When Sr2PtRhO6 (C2/m) is calculated with DFT-HSE06, the maximum magnitude of the atomic-sphere moment μ(Rh) is 0.55 μ_B.
We ran DFT-r2SCAN on LaPt4Sn (F-43m) and found that its La 5d PDOS per atom integrated over occupied states is 2.2, its centroid of the occupied La 5d PDOS (E_F = 0) is -3.70 eV, its La 4f PDOS per atom integrated over occupied states is 0.3, its centroid of the occupied La 4f PDOS (E_F = 0) is -2.20 eV, its Pt 5d PDOS per atom integrated over occupied states is 8.9 and its centroid of the occupied Pt 5d PDOS (E_F = 0) is -3.38 eV.